Calculated properties

| compound | system | theory | remark | (0/-1) charge transition level above the a-Y₂O₃ VBM [eV] |
|---|---|---|---|---|
| interstitial H near the interface of amorphous Y2O3 on amorphous SiO2 | 5.6 Å into the amorphous Y2O3 from interface 2, bonded to 1 O + 1 Y at charge +1, bonded to 4 Y at charge -2 | HISS | one site in one model; a metastable level in HSE06; the H stays a proton, with its electrons on the stack's own atoms; its depth differs with its charge; the same calculation in HSE06 missed its lab check | 2.28 |